1. non-crystalline SiO₂ with 4.1 surface OH groups per square nanometer, MoCl5 adsorbed on a full inhibitor layer of acetic acid (bound by AcOH + OH* → C2H3O2* + H2O; 3.4 per nm²), less one molecule per cell,, 1.45 nm² surface unit cell: transition-state theory on r²SCAN+rVV10 (remark: not checked against measurements; one patch of a glass that a learned potential made; the slab has a lower form; with estimated vibrations) Arrhenius activation energy of molecular desorption at 400 °C 1.13 eV, lg(A/s⁻¹) for desorption of the undissociated molecule, T = 400 °C 17.7, lg(k_des/s⁻¹), molecular desorption, T = 250 °C 6.8, lg(k_des/s⁻¹), molecular desorption, T = 400 °C 9.3, lg(k_des/s⁻¹), molecular desorption, T = 550 °C 10.8